Calculated properties

Within HSE06, a Zn atom (bonded to 4 O at 1.94 to 2.05 Å; 2.8 Å into the amorphous InGaZn4O7 from the interface) in a stack of amorphous Al2O3 on amorphous InGaZn4O7 (remark: one small model of the interface) is found to have a ground-state IAO charge of Zn of 1.48 e. Within HSE06, an N dangling bond (backed by two Si) with added H near the interface of SiO2 on Si3N4 (model 2) (1.2 Å into the amorphous Si3N4 from interface 2) (remark: one site in one model; a lower structure may be missing; not checked against measurements) is found to have a binding energy with respect to atomic H (positive = exothermic binding), q = +1 → +1 of 3.34 eV, a binding energy with respect to atomic H (positive = exothermic binding), q = 0 → 0 of 5.04 eV, a dissociation energy for release of a free H atom, E_F = E_VBM of a-Si3N4 of 4.94 eV, a binding energy of H relative to a free H atom (positive if bound), Fermi level at midgap of amorphous Si3N4 of 4.38 eV and a binding energy E_b referenced to an isolated H atom, positive for a bound state, for the Fermi level at the conduction band minimum of amorphous Si3N4 of 2.16 eV. Within HSE06, Si(i) in zinc blende SiGe (F-43m) (an ordered alloy, charge -1, spin 1/2, about C1 symmetry, nucleus: Si with 1 Si at 2.37 Å and 3 Ge at 2.41 to 2.42 Å, 2.92 Å from the atom with the most spin) (remark: the state is in doubt; probably depends on the cell's size; the isotropic part lacks core polarization) is found to have an isotropic part of the ²⁹Si hyperfine tensor of -124 MHz and an axial spin-dipolar term b of the ²⁹Si A-tensor (A∥ = a_iso + 2b) of -2.79 MHz. Within r²SCAN ΔSCF, a nearest-neighbor Al(C)–O(C) pair in diamond (carbon) (charge -1, atom: O with 2 C at 1.40 Å and 1 Al at 1.67 Å, part of the defect) (remark: such values missed their lab check) is found to have an O 1s BE shift referenced to the O_i defect with charge 0 of 0.46 eV, an initial-state contribution to the O 1s core-level shift relative to interstitial O in charge state 0 of 0.86 eV and a final-state contribution to the O 1s core-level shift relative to interstitial O in charge state 0 of -0.40 eV. Within r²SCAN+rVV10, a 4-layer WSe2 slab with an AbA-CaC-AcA-CbC stacking sequence (stacking sequence read from the bottom up, capital letters denote anions) (remark: not checked against measurements) is found to have a layer 1 character of the conduction-band minimum (bottom layer = 1) of 10 %, a layer 2 character of the conduction-band minimum (bottom layer = 1) of 40 %, a layer 3 character of the conduction-band minimum (bottom layer = 1) of 40 % and a layer 4 character of the conduction-band minimum (bottom layer = 1) of 10 %. Within transition-state theory on RPBE//r²SCAN+rVV10, the reaction AsH2C(CH3)3(g) → AsHC(CH3)3* + H* (dissociative adsorption) at the two atoms of the upper terrace's last dimer (bare Si and bare Si) on otherwise H-covered Si(001)-2×1 with rebonded SB steps (4.73 nm² cell) (remark: r2SCAN+rVV10 missed its lab check on barriers) is found to have a log10 of the rate constant in s⁻¹ from the adsorbed state at 400 °C of 10.5, a log10 of the rate constant in s⁻¹ from the adsorbed state at 600 °C of 11.0, a log10 of the rate constant in s⁻¹ from the adsorbed state at 800 °C of 11.4 and a log10 of the rate constant in s⁻¹ from the adsorbed state at 1000 °C of 11.7. Within B2GP-PLYP-D3(BJ)//ωB97X-D3(BJ), the gas-phase dissociative electron attachment e⁻ + Cu(acac) → Cu + acac⁻ (acac: acetylacetonato) (remark: not checked against measurements) is found to have a reaction threshold energy from thermochemistry at 0 K of 0.72 eV. A nearest-neighbor Vac(Si)–H(i) pair in alpha-quartz silicon dioxide (charge -2, spin 1/2, about C1 symmetry, nucleus: O with 2 Si at 1.58 to 1.87 Å, 2.3 Å from the atom with the most spin) was studied in r²SCAN on HSE06 geometries, where its e²qQ/h for ¹⁷O equals -5.42 MHz and its atomic spin population (Voronoi partitioning) equals 0.083 electrons. rutile TiO2 with 1 Sc for Ti and 1 interstitial H in 8 formula units (lowest arrangement found, stress-free, space group P1) was studied in PBEsol (remark: not checked against measurements), where its lowest non-acoustic phonon frequency at the gamma point (25-atom cell, LO-TO splitting omitted) equals 71 1/cm and its frequency of the hardest optical Γ mode in the 25-atom cell with no LO-TO correction equals 3230 1/cm. Within RPBE + defect scattering theory, off-center H_Ni in nickel monoaluminide (NiAl) (Pm-3m) (remark: not checked against measurements) is found to have a specific residual resistivity (dilute limit) of 5.13 μΩ cm per at.%. Within ωB97M-V without VV10//ωB97X-D3(BJ), gaseous AsOBr3 (name: tribromooxoarsenic) is found to have a dipole moment of 2.90 D. Within HSE06 on r²SCAN geometries, a Ga atom (with a share of the trapped electrons; neighbours O at 1.92, 1.94 and 2.04 Å; nearest metal In at 2.76 Å; 1.43 Å from the defect) at an O vacancy holding one H (charge -1; as H on metal; the missing O was bonded to 3 In and 1 Ga; nearest metals Ga at 1.4 Å, In at 2.0 Å, In at 2.5 Å, In at 3.6 Å and Ga at 3.9 Å) in a-In–Ga–Zn–O with cation ratio In:Ga:Zn = 3:1:1 (remark: such values missed their lab check; a learned potential made the glass; metals trap two of the electrons, and in HSE06 such forms are almost never as stable as charge +1; the sign means little, as η is near 1) is found to have a C_Q(⁷¹Ga) of 24.5 MHz and an EFG tensor asymmetry of 0.88. Within HSE06-D3(BJ) on r²SCAN+rVV10 geometries, one H2O molecule on free-standing pristine monolayer InSe (remark: r2SCAN+rVV10 missed its lab check on the few such cases measured) is found to have an adsorption energy E_ads in the physisorbed state (negative when bound) of -0.166 eV. The reaction MoCl5 → MoCl4* + Cl* at a full inhibitor layer of methanethiol (bound by MeSH → CH3S* + ½ H2; 7.8 per nm²) on bare Mo(110) (1.54 nm² cell, gas at 10 Pa) was studied in transition-state theory on optB88-vdW//r²SCAN+rVV10 (remark: not checked against measurements; an unconfirmed saddle; each molecule is taken to wait as the bound ion; the adsorbed precursor is ionized, so this holds only at about one per cell; with estimated vibrations), where its base-10 logarithm of the unimolecular rate constant from the adsorbed state in s⁻¹ at 400 °C equals 0.7. Within RPBE on rescaled r²SCAN geometries, cleavage through a sheet of Mo on Cu sites in the (111) plane of Cu (Fm-3m) (4.52 Mo per nm² or 1 per 4 primitive cells of the plane, neutral cell, cut between atomic planes 2.06 Å apart) (remark: not checked against measurements) is found to have a relaxed W_sep (total for the two surfaces) of 2.43 J/m2. the gas-phase DEA reaction ReO3F + e⁻ → ReO2F + O⁻ was studied in ωB97M-V//ωB97X-D3(BJ) (remark: not checked against measurements), where its reaction threshold energy from thermochemistry at 0 K equals 4.18 eV. A nearest-neighbor Al(Si)–Vac(C) pair in 4H-carborundum (4H polytype, charge 0, spin 1/2, on the hexagonal site of C and the quasi-cubic site of Si, about Cs symmetry, nucleus: Si with 4 C at 1.88 to 1.89 Å, 3.04 Å from the atom with the most spin, mean of 2 alike) was studied in PBEsol on HSE06 geometries, where its atomic spin population (Voronoi partitioning) equals 0.017 electrons. Within LDA, P42/nmc-phase ZrO2 whose cation sites are 6.25% La and whose O sites are 1.56% vacant, the vacancies compensating the dopant (coherent with the (111) plane of the polar phase at 0% biaxial strain, in its own most stable orientation, one SQS supercell (Zr30La2O63)) (remark: the same calculation in r2SCAN+rVV10 missed its lab check) is found to have a tr(ε^S)/3 (static, relative) of 45.3, a static ε_zz at fixed strain, z along the film normal and the fourfold axis at about 55° to z of 49.3, a minimum principal static dielectric constant (clamped, constant strain) of 23.5, a second-largest principal static permittivity at constant strain of 48.8 and a largest principal low-frequency dielectric constant, clamped (fixed strain) of 63.7. An H atom (of a hydroxyl; nearest O at 0.978 and 1.75 Å; its O has In at 2.12 Å (which has 6 O), In at 2.23 Å (5 O), In at 2.58 Å (5 O)) at interstitial H (charge -1; as a hydroxyl; nearest metals Ga at 2.4 Å, In at 2.6 Å, In at 2.7 Å, Ga at 2.7 Å and Ga at 2.9 Å) in low-density a-InGaZnO4 (ρ = 5.53 g/cm³) was studied in HSE06 on r²SCAN geometries (remark: such values missed their lab check, which had only other elements; a learned potential made the glass; metals trap two of the electrons, and in HSE06 such forms are almost never as stable as charge +1), where its ²H NMR quadrupolar coupling parameter C_Q equals 0.247 MHz and its EFG tensor asymmetry equals 0.10. Within ωB97M-V/SMD//B3LYP-D4, the Ge-Ge cleavage step of SiGe etching by aqueous HF (modeled with the GeH(GeH3)(SiH3)-GeH3 cluster) (3 additional explicit water molecules, 1 M etchant, direct pathway without adduct formation) (remark: this method missed its lab check) is found to have an electronic energy of the pre-reaction complex with respect to the separated reactants of -23.7 kJ/mol, an electronic energy of the transition state relative to the separated reactants (Ge-F forms, Ge-Ge breaks and 4 H transfers) of 122.6 kJ/mol and an E_el(product complex) − E_el(separated reactants) of -5.5 kJ/mol. an isolated pair of neutral O and As atoms (lowest electronic state found, relative to the separate atoms) was studied in scalar-relativistic PBE0 (remark: not checked against measurements), where its interaction energy ΔE_int at 1 Å equals 33.30 eV, its interaction energy ΔE_int at 1.1 Å equals 15.79 eV, its interaction energy ΔE_int at 1.2 Å equals 5.633 eV, its interaction energy ΔE_int at 1.3 Å equals -0.037 eV and its interaction energy ΔE_int at 1.4 Å equals -3.001 eV. Si substituting for Cu at the metastable form of the coincidence interface of Al-terminated θ-CuAl2(001) with Ta-terminated WC-type TaN(0001) (solute on an Cu site 2.8 Å from the interface, one per 1.08 nm², 3:15 cell match, 15° rotation, TaN strain 0.1% and -3.7%) was studied in r²SCAN (remark: not checked against measurements; an idealized interface, with no sites tried inside the TaN; the clean interface may be only metastable), where its segregation energy relative to a substitutional site in bulk CuAl2 (negative = favorable segregation) equals 0.06 eV. bis(N,N'-diisopropylacetamidinato)magnesium adsorbed on hydroxylated α-Al2O3(0001), with 15.3 bridging OH per nm² (associative (non-dissociative) adsorption at 0.73 nm⁻²) was studied in ωB97M-V//r²SCAN+rVV10 (remark: not checked against measurements), where its adsorption energy (negative if bound) equals -1.86 eV. gaseous CdMe (name: methylcadmium) was studied in ωB97M-V//ωB97X-D3(BJ) (remark: not checked against measurements), where its IP_vert equals 7.04 eV, its IE_ad equals 7.00 eV, its vertical electron affinity equals 0.84 eV, its adiabatic EA equals 0.94 eV and its anion VDE equals 0.98 eV.